Calculated properties

DFT (LDA) predicts that a perovskite (BaZrO3)_8 cell with Y occupying 1 and Ta occupying 1 of the Zr positions (lowest-energy configuration found, zero stress, space group P4/m, pseudocubic axes with a ≤ b ≤ c) (remark: not checked against measurements) has an a of 4.137 Å, a unit cell parameter b of 4.137 Å, a c-axis lattice constant of 4.177 Å, a cell volume per formula unit of 71.50 Å³ and a ⟨B–X–B⟩ angle (B = octahedral cation, X = bridging anion) of 170.9 deg. LAK on r²SCAN geometries gives a Ga atom (with a share of the trapped electrons; neighbours O at 1.86, 1.92, 2.01 and 2.35 Å; nearest metal In at 2.76 Å; 3.54 Å from the defect) at an O vacancy holding one H (charge -1; as H on metal; the missing O was bonded to 2 In, 1 Ga and 1 Zn; nearest metals In at 2.1 Å, Zn at 2.1 Å, Ga at 2.3 Å, In at 2.9 Å and Ga at 3.4 Å) in amorphous In-Ga-Zn oxide (In:Ga:Zn = 2:3:1) (remark: such values missed their lab check; a learned potential made the glass; it may ionize in a larger cell; metals trap two of the electrons, and in HSE06 such forms are almost never as stable as charge +1) a ⁷¹Ga QCC (C_Q) of -10.1 MHz and a quadrupolar asymmetry parameter η_Q of 0.67. r²SCAN with half a core hole gives an O atom (neighbours Ga at 1.88 Å (which has 4 O), Ga at 1.91 Å (4 O), In at 2.18 Å (5 O), In at 2.26 Å (5 O)) in indium gallium oxide (amorphous, 1 In per 1 Ga) (non-defective cell, melt-quench realization 8, spectrum broadened by 1 eV, photon energies calibrated using the experimental ZnO peak) (remark: such values missed their lab check; a learned potential made the glass) an O K-edge XANES onset energy at σ = 0.25 Mb of 533.13 eV, an O K-edge XAS intensity-weighted average energy (IWAE, 528–548 eV) of 539.20 eV, an energy position of peak 1 of 2 in the O K-edge X-ray absorption near-edge structure of 537.0 eV and a position of the 2nd of 2 oxygen K-edge absorption peaks of 540.9 eV. r²SCAN+rVV10 gives the band of the Mo-F stretch of F bonded to Mo (the higher in wavenumber of 2 such; one mode per cell) at the reacting site after the step O-H* + MoF6 → O-MoF5* + HF on hydroxylated α-Al2O3(0001) surface with 15.3 bridging OH groups per nm² (computational cell 1.4 nm² in area) (remark: such values missed their lab check in r2SCAN+rVV10; the product may have lower forms) a wave number (harmonic) of 676 1/cm. TASK predicts that phosphorus vacancy in the vicinity of the interface between a pseudomorphic In0.5Ga0.5P layer and GaAs(001) (distance into In0.5Ga0.5P from interface 1: 6.3 Å, first coordination shell of 2 Ga and 2 In) (remark: one site in one model; includes a wider rearrangement of the stack; the same calculation in HSE06 missed its lab check) has a defect transition level (-1/-3) above E_V of GaAs of 1.33 eV. transition-state theory on r²SCAN+rVV10 gives the reaction O-H* + SnI4 → O-SnI3* + HI (first ligand exchange) on monoclinic HfO2(-111) bearing 2.3 terminal OH and 2.3 bridging OH per nm² (hydroxylated) (simulation box cross-sectional area: 1.31 nm2) (remark: this method missed its lab check on barriers; the products lie above the transition state) a log10 of k in s⁻¹ for the step from an intermediate over the barrier at 100 °C of 1.4, a log10 of k in s⁻¹ for the step from an intermediate over the barrier at 200 °C of 4.0, a log10 of k in s⁻¹ for the step from an intermediate over the barrier at 300 °C of 5.7 and a log10 of k in s⁻¹ for the step from an intermediate over the barrier at 400 °C of 6.9. r²SCAN+rVV10 gives a surface Ti atom (bonded to 6 O; 1.5 Å below the adsorbate-free surface's top heavy atom) beside the adsorbed product of the step O-Ti(OMe)3* + H2O → O-Ti(OH)(OMe)2* + MeOH (earlier: Ti(OMe)4 monomer binds at O-H and loses OMe as MeOH) on hydroxylated (001) face of anatase-phase TiO2 bearing 4.7 terminal OH groups per square nanometer (adsorption density 0.78 nm⁻²) (remark: the real surface's full reconstruction is left out; the product may have lower forms) a d_min(Ti–O) of 1.77 Å and a d_max(Ti–O) of 2.34 Å. rev-vdW-DF2//r²SCAN+rVV10 gives the reaction Si2H6 → SiH3* + SiH3* (dissociative adsorption) on bare Al(111) (1.10 nm² cell) (remark: not checked against measurements) an E_ads of the unreacted molecule (negative = bound) of -0.31 eV and a reaction energy at the most stable site found, from separated reactants to product of -0.42 eV. HSE06 on r²SCAN geometries gives an O atom (bonded to 1 In, 2 Ga and 1 Zn at 1.87 to 2.25 Å) in amorphous In-Ga-Zn oxide (In:Ga:Zn = 1:2:1) (defect-free, quenched sample 6) (remark: such values missed their lab check; a learned potential made the glass) a ¹⁷O quadrupolar coupling constant C_Q of 1.64 MHz. rev-vdW-DF2 gives the band of the Si-H stretch of SiH bonded to three Si (4 modes per cell) at the reacting site after the step BCl3(g) → BCl2* + Cl* (at two bonded surface atoms (bare Si and bare Si)) on otherwise H-passivated (110) surface of Si (computational cell 1.3 nm² in area) (remark: the product may have lower forms) a mean internuclear distance r of the bonds taking part in the stretch of 1.502 Å. ωB97M-V/SMD//B3LYP-D4 predicts that the intermediate in the aqueous cleavage of the Ge-O bond of Ge(OGeH3)(OH)2-OGeH3 (a cluster model of GeO2) by OH⁻ (3 further explicit waters, etchant at 1 mol/L, associative path; at this point: adduct) has a Wiberg index of the scissile Ge–O bond to the leaving group of 0.66, an intrinsic atomic orbital (IAO) charge on the Ge center of 1.68 e and an IAO-derived partial atomic charge on the O being displaced of -0.92 e. PW6B95-D3(BJ) on a saddle from the learned potential OrbMol-v2 gives the gas-phase ligand exchange Rh(acac)(cod) + SiH2Cl2 → RhH(cod) + SiHCl2OC(CH3)(CHC(CH3)(O)) (acac: acetylacetonate, cod: 1,5-cyclooctadiene) (remark: not checked against measurements; DFT didn't confirm this saddle) an electronic energy change from the separated reactants to the transition structure on the singlet potential energy surface of 96.3 kJ mol⁻¹. LAK on r²SCAN geometries predicts that an O atom (bonded to 1 Ga and 2 Zn; to 2 Ga and 1 Zn without the defect; 3.95 Å from the defect) at an O vacancy (charge +2; the missing O was bonded to 3 Ga; nearest metals Ga at 1.7 Å, Ga at 1.9 Å, Ga at 2.5 Å, Ga at 3.3 Å and Zn at 3.3 Å) in gallium zinc oxide (amorphous, 2 Ga per 1 Zn) (remark: such values missed their lab check; a learned potential made the glass; includes a lasting rearrangement of the glass) has a ¹⁷O quadrupolar coupling constant C_Q of 5.52 MHz. r²SCAN+rVV10 gives the reaction AsH3(g) + Cl* → AsH2* + HCl(g) (exchange with a surface group; the molecule's H atom bonds to the surface group's Cl atom, and the rest of the molecule stays on the surface) at a surface Al atom on otherwise clean AlSb(110) surface (neighbouring Sb site occupied by H, cell area 1.61 nm²) a ZPE(adsorbed state before reaction) − ZPE(separated reactants) of 0.06 eV and a zero-point correction to ΔE_rxn, from the separated reactants to the separated products of -0.03 eV. PBEsol on HSE06 geometries gives interstitial H (charge -1; 0.3 Å into the Al0.25Ga0.75N from the interface at the N face (000-1) of GaN; nearest its centre are H at 0.0 Å, Al at 1.8 Å and Ga at 1.8 Å) in a stack of Al0.25Ga0.75N/GaN(0001) with the Al0.25Ga0.75N coherently strained to the substrate (remark: atoms' shifts narrowly missed their lab check; one small model of the interface; the alloy is an ordered stand-in) an initial-state shift in the 2p binding energy of one aluminum atom caused by the defect centered 1.8 Å away of -0.52 eV, an initial-state ΔBE(Ga 2p) due to the defect (avg. of 2 atoms, 1.8 Å from defect center) of -0.66 eV and an initial-state ΔBE(Ga 2p) due to the defect (avg. of 2 atoms, 2.6 Å from defect center) of -0.32 eV. DFT-r2SCAN predicts that a Ga atom (bonded to 4 O; to 5 O without the defect; 2.10 Å from the defect) at an O vacancy holding one H (charge +1; as H on metal; the missing O was bonded to 1 Ga and 3 Zn; nearest metals Zn at 2.0 Å, Zn at 2.0 Å, Ga at 2.1 Å, Zn at 2.1 Å and Ga at 3.2 Å) in gallium zinc oxide (amorphous, 1 Ga per 1 Zn) (remark: not checked against measurements; a learned potential made the glass; without the cell's charged background, about 0.2 eV higher per unit of positive charge; with the core hole its sign may differ) has an initial-state Ga 1s core-level binding energy shift relative to the Ga average in the defect-free film of 0.00 eV and an initial-state Ga 1s core-level binding energy shift relative to the same atom in the defect-free structure of 0.27 eV. DFT-r2SCAN predicts that an In atom (bonded to 5 O at 2.07 to 2.28 Å) in indium zinc oxide (amorphous, 1 In per 5 Zn) (defect-free quenched configuration #4) (remark: such values missed their lab check, which had only other elements; a learned potential made the glass; the sign means little, as η is near 1) has a ¹¹⁵In quadrupolar coupling constant C_Q of -94 MHz and a quadrupolar asymmetry parameter η_Q of 0.95. DFT-HSE06 predicts that the Al-Ge pair (Al_{Zr}–Ge_{Zr}) in m-zirconium oxide (energetically preferred configuration in each charge state) (remark: its two charges lie on unlike sites or axes; not checked against measurements) has a charge-state transition level (-3/-1) referenced to the VBM of 3.92 eV, a d(E_T − E_V)/dp, -1/-3 level of 36 meV/GPa and a pressure coefficient of E_C − ε(-1/-3) of -39 meV/GPa. optB88-vdW//rev-vdW-DF2 predicts that the reaction Ru(cymene)(tmm)* → Ru(cyclo[C(C(CH3)2)CHCHC(CH3)CHCH])(tmm)* + H* on Ru(0001) precovered with 1.9 tmm per nm² (1.59 nm² cell, cymene: p-cymene, tmm: trimethylenemethane) (remark: the same calculation in rev-vdW-DF2 missed its lab check on clean surfaces' barriers; the barrier may be too high, as the path starts above the reactants' lowest state) has a reaction barrier measured from the adsorbed reactant of 1.42 eV. CCSD(T)//ωB97X-D3(BJ) predicts that the gas-phase dissociative electron attachment e⁻ + BMe2(CH2SiMe3) → BMe2⁻ + CH2SiMe3 (remark: not checked against measurements) has a thermochemical onset at 0 K of 4.34 eV. rev-vdW-DF2 gives the decomposition of the NH adsorbate to H and N adatoms on aluminum-terminated NiAl(100) (remark: this method missed its lab check) a reaction barrier measured from the adsorbed reactant of 1.59 eV. LAK on r²SCAN geometries gives an O atom (bonded to 4 In; 3.55 Å from the defect) (the higher in coupling of 2 such) at interstitial H (charge +1; as a hydroxyl; nearest metals In at 2.4 Å, In at 2.4 Å, In at 2.8 Å, In at 2.9 Å and In at 2.9 Å) in indium gallium oxide (amorphous, 3 In per 1 Ga) (remark: such values missed their lab check; a learned potential made the glass) a ¹⁷O quadrupolar coupling constant C_Q of -1.31 MHz. PBEsol ΔSCF on r²SCAN+rVV10 geometries gives an N atom (bonded to H and 2 C, and to Ir of the surface) of intact adsorbed HNEtMe on (2×2)-O_fcc/Ir(111) at θ_O = 0.25 (adsorption density 0.98 nm⁻²) (remark: its lab check passed, but had no case like this) a N 1s binding energy (referenced to the Fermi level, calibrated to one measured line) of 399.77 eV. LAK ΔSCF on r²SCAN geometries predicts that a Ga atom (neighbours O at 1.95, 2.01, 2.01, 2.02 and 2.34 Å; H at 1.54 Å; nearest metal Ga at 2.94 Å; 1.54 Å from the defect) at an O vacancy holding one H (charge -1; as H on metal; the missing O was bonded to 3 Ga; nearest metals Ga at 1.7 Å, Ga at 1.7 Å, Ga at 2.0 Å, Ga at 3.3 Å and Ga at 3.3 Å) in glassy Ga2O3 (remark: not checked against measurements; a learned potential made the glass; metals trap two of the electrons; without the cell's charged background, about 0.2 eV higher per unit of positive charge) has a Ga 2p XPS binding energy shift vs. the mean over Ga atoms in the defect-free film of -0.60 eV. r²SCAN+rVV10 gives the reaction Ge-H* + SiCl4 → Ge-Cl* + SiHCl3 (ligand's swap with surface hydrogen) on Ge(100)-(2×1), with one H on each dimer atom (1.28 nm² cell) a ZPE contribution to the surface reaction barrier E_a, referenced to the adsorbed reactant of 0.00 eV, a ΔZPE of the transition state relative to the separated reactants of 0.02 eV, a ZPE(adsorbed state before reaction) − ZPE(separated reactants) of 0.02 eV and a zero-point correction to ΔE_rxn, from the separated reactants to the separated products of 0.02 eV. DFT-HSE06 gives a C vacancy with added 4 H near the interface of nitrided SiO2 on the polar faces of 4H-SiC (nitrided SiO2/4H-SiC interface 1 (Si face, (0001)), 3.8 Å into the 4H-SiC) (remark: one site in one model) an integrated spin density in charge state +1 of 1 μB and a max. Hirshfeld spin per atom (Si, q = +1) of 0.14 μB. rev-vdW-DF2 predicts that the band of the O-H stretch of OH bonded to Hf (the higher in wavenumber of 2 such; one mode per cell) at the reacting site after the step O-HfCl2(OH)* + H2O → O-HfCl(OH)2* + HCl (earlier: HfCl4 binds at O-H and loses Cl as HCl, then H2O replaces the grafted group's Cl with OH, releasing HCl) on low-cristobalite SiO2(101) (single-silanol coverage: 4.9 nm⁻²) (computational cell 1.6 nm² in area) (remark: such values missed their lab check in r2SCAN+rVV10; the product may have lower forms) has a wave number (harmonic) of 3816 1/cm. RPBE on r²SCAN geometries predicts that substitutional Li on the W site in amorphous W4N (site-averaged) (remark: not checked against measurements; a learned potential made the glass; some hops don't start from their lowest state; only 1 site gave a value; sites were chosen for an easy hop of the host's atom) has a solute–vacancy binding energy for an adjacent W vacancy (positive = attraction) of 0.58 eV, a migration barrier into a neighboring W vacancy of 0.15 eV and an activation energy of the vacancy hop relative to that of W itself (difference in barriers minus vacancy binding) of -1.06 eV. HSE06 on r²SCAN geometries gives a Zn atom (bonded to 4 O at 1.95 to 2.07 Å) in amorphous In-Ga-Zn-O (In:Ga:Zn = 4:1:1) (defect-free quenched configuration #5) (remark: such values missed their lab check; a learned potential made the glass) a ⁶⁷Zn C_Q of 27.2 MHz. LAK on r²SCAN geometries gives an O atom (bonded to 3 In and 1 Zn; 3.92 Å from the defect) at an O vacancy (charge +2; the missing O was bonded to 3 In; nearest metals In at 2.3 Å, In at 2.5 Å, In at 3.2 Å, In at 3.6 Å and In at 3.7 Å) in indium zinc oxide (amorphous, 5 In per 1 Zn) (remark: such values missed their lab check; a learned potential made the glass; includes a lasting rearrangement of the glass) a ¹⁷O quadrupolar coupling constant C_Q of 2.63 MHz. DFT-HSE06 gives the Sc-Sc pair (Sc_{Mg}–Sc_{Mg}) in rocksalt magnesia (charge 0, spin 1, about D2h symmetry, nucleus: O with 5 Mg at 2.07 to 2.12 Å and 1 Sc at 2.25 Å, 2.25 Å from the atom with the most spin, mean of 4 alike) a ¹⁷O principal hyperfine coupling constant (smallest in magnitude) of 0.53 MHz, a ¹⁷O A-tensor eigenvalue of intermediate magnitude of -0.89 MHz, a largest-magnitude principal value of the ¹⁷O hyperfine tensor of 0.97 MHz and a core spin-polarisation contribution to A_iso(¹⁷O) of 0.39 MHz. DFT-r2SCAN gives a Zn atom (bonded to 4 O; 2.80 Å from the defect) at an O vacancy holding one H (charge +1; as H on metal; the missing O was bonded to 2 In and 2 Zn; nearest metals In at 1.9 Å, Zn at 2.0 Å, Zn at 2.4 Å, In at 2.6 Å and Ga at 3.5 Å) in amorphous In-Ga-Zn oxide (In:Ga:Zn = 5:1:3) (remark: not checked against measurements; a learned potential made the glass; without the cell's charged background, about 0.2 eV higher per unit of positive charge; with the core hole its sign may differ) an initial-state Zn 1s core-level binding energy shift relative to the Zn average in the defect-free film of 0.25 eV and an initial-state Zn 1s core-level binding energy shift relative to the same atom in the defect-free structure of 0.06 eV.